Computed values

* Mg substituting for the Ga of a Ga dangling bond with three N back-bonds near the interface of SiO₂ on the polar faces of Al₀.₂₅Ga₀.₇₅N, 0.6 Å from interface 1 on the Al₀.₂₅Ga₀.₇₅N side, metal-face Al₀.₂₅Ga₀.₇₅N(0001) in contact with SiO₂: HSE06 (remark: one site in one model; shallow levels aren't counted) thermodynamically stable charge state for all Fermi levels in the Al₀.₂₅Ga₀.₇₅N gap 0.00 e